First-principles data

Zr$_2$AlC MAX phase [P6$_3$/mmc, hexagonal], P in dilute solid solution by DFT (r2SCAN) -> heat of solution of P on C's site -1.75 eV, heat of solution of P on C's site at saturation 1.35 eV, change of volume by one atom of P on C's site 10.7 Å³
Na$_2$Mg(SO$_3$)$_2$·2H$_2$O [P$\bar{1}$, triclinic] by r²SCAN+rVV10 -> volume 11.0 Å³/atom
scandium iron carbide (Sc$_2$Fe$_2$C$_3$) [C2/m, monoclinic], point defect $\mathrm{He_{i}}$ by DFT (r2SCAN) (remark: in a cell of 28 atoms) -> binding energy of one added He atom -1.55 eV, volume that one added He atom takes up 6.6 Å³
(CH$_7$N$_4$)(C$_3$H$_2$O$_5$N$_5$) [P$\bar{1}$, triclinic] by hybrid DFT (HSE06) -> calculated least direct gap 2.66 eV
cadmium zinc chromium telluride (Cd$_8$Zn$_{23}$CrTe$_{32}$) [P$\bar{4}$2m, tetragonal] by r²SCAN+rVV10 -> volume 29.7 Å³/atom
magnesium nickel rhodium phosphide (MgNi$_3$Rh$_3$P$_4$) [P$\bar{6}$m2, hexagonal], (11$\bar{2}$2)-oriented surface, no spin by DFT (PBEsol) -> work function 4.49 eV
Ag2SiTeS2 [Imm2], (121) surface by r²SCAN+rVV10 (remark: may be polar) -> surface energy 0.45 J/m2
La-Ru-Sn compound LaRuSn$_2$ [Cmcm, orthorhombic] by DFT (r2SCAN) -> formation energy -0.58 eV/atom
Mn-Co-Al compound MnCoAl$_2$ [I4/mmm, tetragonal], (100)-oriented surface by DFT (r2SCAN) -> work function 4.78 eV
sodium silver tin oxide (Na$_3$AgSn$_2$O$_6$) [C2/m, monoclinic] by hybrid DFT (HSE06) -> formation energy -1.49 eV/atom
zinc-blende aluminum arsenide [F$\bar{4}$3m, cubic] by hybrid DFT (HSE06) -> calculated least direct gap 2.88 eV [lab value: smallest direct gap = 3.03 eV (zincblende, 300 K, excitonic gap, high impurity content, photoluminescence)]
KLaSiSe$_4$ [P2$_1$, monoclinic] by DFT (r2SCAN) -> electronic permittivity by r2SCAN 4.88